[transition-state theory on r2SCAN+rVV10] a-Al2O3 with a surface OH coverage of 7.2 per nm², reaction O-H* + Ru(EtCp)(NC4H4) → O-Ru(NC4H4)* + EtCpH (Ru(EtCp)(NC4H4) = (ethylcyclopentadienyl)(pyrrolyl)ruthenium), 1.11 nm² cell, gas at 10 Pa (remark: this method missed its lab check on sticking probabilities; a lower path may exist; one patch of a glass that a learned potential made; the slab has a lower form; with estimated vibrations): log10 of the prefactor of the reaction from the adsorbed state in s⁻¹ at 250 °C = 13.8, log10 of the forward rate constant from the adsorbed state (s⁻¹) at 250 °C = -11.8
[LDA on r2SCAN+rVV10 geometries] freestanding (001)-oriented HfO2 thin film 4 cation layers thick, cut from the ferroelectric orthorhombic Pca2_1 phase, polar axis c, with 1 × (OH⁻ added on the positive face and H⁺ added on the negative face) per 26 Å² cell (remark: not checked against measurements; rough, as the bare film leaves this phase): reaction energy ΔE per +/− charge pair deposited on the surfaces of the adsorbate-free slab, with H2O as reactant (negative if downhill) = -2.165 eV
[RPBE on rescaled rev-vdW-DF2 geometries] outward diffusion of O at the Ir(111) surface, the most weakly bound atom of an adsorbed layer of 5.2 O atoms/nm² (3 per cell), with the others left on the surface, from its most stable site up to 2.15 Å deep to that on the surface (remark: not checked against measurements): overall barrier height excluding zero-point energy = 0.24 eV
[r2SCAN+rVV10] regular Si-O bond near the interface of Si4O5N2 on Si(001), 0.7 Å into the Si from interface 1, total charge 0, reaction: Si-O + HF → Si-F + H-O (remark: one path at one site in one model; not checked against measurements): E_IS − E(site⁰) − E(HF, gas) = 0.13 eV, E_TS − E(site⁰) − E(HF, gas) = 0.55 eV, energy of the reaction-path end point relative to the neutral site and HF at infinite separation = -0.85 eV
[rev-vdW-DF2] SiBr adsorbed on C54-TiSi2(111) with Si termination (remark: this method missed its lab check): formation energy E_f with respect to gaseous SiH4, HBr and H2 = -1.09 eV
[RPBE-D3(0) on r2SCAN+rVV10 geometries] one Br atom on free-standing graphene with a six-atom hole (one ring) whose 6 rim atoms are replaced by O (remark: barely checked against measurements): E_bind at the global-minimum site (free-atom reference, bound states positive) = 0.91 eV, energy relative to ½ Br2 (at its deepest site) = 0.20 eV
[B2GP-PLYP-D3(BJ)//ωB97X-D3(BJ)] the gas-phase dissociation allyl → C2H3 + CH2, parent molecule: allyl radical (remark: not checked against measurements): bond dissociation energy at 0 K = 5.26 eV
[ωB97X-D3(BJ)] the gas-phase reaction HfCpCl3 + SiF(OSiH3)3 → HfCpCl2F + SiCl(OSiH3)3, second reactant: a molecular model of a fluoride; surface modeled: silica: S(products) − S(reactants) at 298 K and 1 bar = 15.8 J/(mol K), ΣZPE(products) − ΣZPE(reactants) = -2.4 kJ mol⁻¹
[r2SCAN+rVV10] one Ca atom on free-standing monolayer 1H-WS2 with one S vacancy in the upper face, where it lands from below: Bader charge on the Ca atom = 1.51 e, Hirshfeld spin moment of Ca = 0.00 Bohr magnetons, net spin magnetization = 0 Bohr magnetons, shortest Ca-S distance = 2.60 Å, shortest Ca-W distance = 3.38 Å
[RPBE ΔSCF on r2SCAN+rVV10 geometries] bare NiAl (110) substrate, N atom (bonded to 2 Ni and 3 Al of the surface) of adsorbed atomic N, coverage 1.08 per nm² (remark: not checked against measurements; a bond of the surface opens): N 1s BE shift from N with 3 bonded H neighbors in NH3 vapor (WF of the adsorbate-free surface added) = -4.16 eV
[LAK on r2SCAN geometries] a-InGaZnO4 (low density, 5.24 g/cc), O atom (bonded to 1 Ga and 1 Zn; to 1 In, 1 Ga and 1 Zn without the defect; 2.34 Å from the defect) at interstitial H (charge -1; as a hydroxyl; nearest metals Ga at 2.5 Å, In at 2.8 Å, Zn at 3.1 Å, Ga at 3.2 Å and Zn at 5.4 Å) (remark: such values missed their lab check; a learned potential made the glass; it may ionize in a larger cell; metals trap two of the electrons, and in HSE06 such forms are almost never as stable as charge +1; includes a lasting rearrangement of the glass): C_Q(¹⁷O) = 4.47 MHz
[DFT (r2SCAN)] beta-Ga2O3 [C2/m], vacancy of Ga, on the Ga site with 4 O neighbours at a mean 1.84 Å, net spin 2 μB at charge -1 and 1 μB at charge -2, in a metastable form at charge -2 (remark: one charge is never the lowest (negative U); such values missed their lab check): Franck–Condon shift d_FC in charge state -1, from the geometry of charge state -2 = 0.88 eV, electron–phonon coupling strength (Huang–Rhys factor) in charge state -1, from the geometry of charge state -2 = 21, energy of the effective phonon mode at charge -1, 1D configuration coordinate for the -1/-2 transition = 33 meV, Franck–Condon shift d_FC in charge state -2, from the geometry of charge state -1 = 0.80 eV, electron–phonon coupling strength (Huang–Rhys factor) in charge state -2, from the geometry of charge state -1 = 17, energy of the effective phonon mode at charge -2, 1D configuration coordinate for the -1/-2 transition = 36 meV
[harmonic transition-state theory on r2SCAN+rVV10//rev-vdW-DF2] the reaction MoO(NH)(OH)Cl2* → Mo(NH)(OH)Cl2* + O* on Mo/N-terminated β-Mo2N(001) (remark: the same calculation in rev-vdW-DF2 missed its lab check on barriers; the program warned about an electronic state): log10 of the reverse rate coefficient in s⁻¹ per surface site at 300 °C, for unit coverages of the reacting species = -0.3
[rev-vdW-DF2] surface-bound C2H6 on (10-11)-oriented hexagonal MoSi2 with silicon termination: d_C–H of the adsorbed species = 1.10 Å, r(C–C) within the adsorbate = 1.53 Å
[r2SCAN+rVV10 with PBEsol's Born charges and ε∞] CaZrO3 (perovskite), stress-free, space group Pnma, pseudocubic axes a ≤ b ≤ c, single domain at 0 K and fixed strain: smallest eigenvalue of the static dielectric tensor = 28.7, intermediate principal value of the static permittivity tensor = 29.4, static dielectric constant κ along the highest-permittivity principal axis = 49.5
[rev-vdW-DF2] cleavage of oxygen from surface-bound CH3O, with CH3 and O both staying adsorbed, on NiSi2(111) terminated by silicon (remark: not checked against measurements): reaction energy relative to isolated adsorbed species, without coadsorbate interactions = -0.17 eV
[PBEsol + Boltzmann transport with a constant mean free path] Ta2Te3 [C2/m], r2SCAN structure, axes b < c < a (remark: not checked against measurements; without dispersion, so weakly bound layers or chains may lie too far apart): Δρ_⊥/ρ_0 (orbital, averaged over three axes, Bλ = 100 T·nm) = 1.6 %, Δρ_⊥/ρ_0 (orbital, averaged over three axes, Bλ = 1000 T·nm) = 54 %, orbital Δρ_∥/ρ_0 averaged over three axes at Bℓ = 100 T·nm = 0.77 %, orbital Δρ_∥/ρ_0 averaged over three axes at Bℓ = 1000 T·nm = 20 %
[PBE0-D3(BJ)] gaseous CoCp(C2Me2)(CO), C2Me2: 2-butyne: μ = 1.68 D, energy of the highest-lying occupied molecular orbital = -5.77 eV, calculated ΔE_HOMO-LUMO = 5.29 eV, ZPVE = 472.2 kJ mol⁻¹, S°_298 = 465 J/(mol K), harmonic frequency of the strongest IR band = 2091 cm-1
[r2SCAN with semicore states] amorphous In-Ga-Zn oxide (In:Ga:Zn = 5:1:6), Zn atom (bonded to 4 O at 1.94 to 2.07 Å), defect-free, quenched sample 4 (remark: such values missed their lab check; a learned potential made the glass): C_Q (e²qQ/h) of ⁶⁷Zn = -25.5 MHz
[ωB97X-D3(BJ)] gaseous AlH2(nPr)⁺, doublet, cation of: dihydrido(propyl)aluminium: Hirshfeld partial charge on aluminum = 0.63 e, Hirshfeld charge on each terminal H atom bonded to the central Al = -0.10 e, Hirshfeld charge on the propyl ligand = 0.57 e, Hirshfeld spin on Al = 0.15, integrated spin density per monoatomic H ligand of the central Al (Hirshfeld partitioning) = 0.04, Hirshfeld spin population on the propyl ligand = 0.78
[DFT (r2SCAN)] amorphous In-Ga-Zn-O (In:Ga:Zn = 1:2:1), Zn atom (bonded to 5 O; to 4 O without the defect; 3.86 Å from the defect) at an O vacancy holding two H (charge +2; as one H on metal and a hydroxyl; the missing O was bonded to 1 In, 2 Ga and 1 Zn; nearest metals Ga at 1.7 Å, Ga at 2.2 Å, In at 2.4 Å, Zn at 2.5 Å and Zn at 3.6 Å) (remark: not checked against measurements; a learned potential made the glass; without the cell's charged background, about 0.2 eV higher per unit of positive charge; with the core hole its sign may differ): initial-state contribution to the Zn 1s binding energy shift from the average over Zn atoms in the defect-free film = -0.30 eV, initial-state contribution to the Zn 1s binding energy shift, referenced to the same atom with no defect present = -0.22 eV
[ωB97X-D3(BJ)] gaseous Mn(MeCp)(CO)⁺, sextet, cation of: carbonyl(methylcyclopentadienyl)manganese: min. Mn-C distance (centre to ligand) = 2.159 Å, center-to-ligand d_max(Mn–C) = 2.271 Å, C-Mn-MeCp angle = 179 degrees
[r2SCAN-D4/SMD//B3LYP-D4 with no outer waters] aqueous ligand substitution [NbF5(OH)]⁻ + HF → [NbF6]⁻ + H2O (remark: not checked against measurements, and ωB97M-V/SMD's mean absolute error on binding constants is 8.1 log units): common logarithm of the reaction equilibrium constant at 25 °C = 7.7
[r2SCAN on HSE06 geometries] GaN, chromium incorporated on the gallium sublattice, charge +1, spin 1, about C3v symmetry, nucleus: Ga with 4 N at 1.94 to 1.99 Å, 3.2 Å from the atom with the most spin, mean of 3 alike (remark: the isotropic part lacks core polarization; in a test radical the isotropic part was over 25% off the all-electron value): Fermi contact term for ⁶⁹Ga = 26.5 MHz, dipolar hyperfine coupling T(⁶⁹Ga) (A∥ = A_iso + 2T) = 1.59 MHz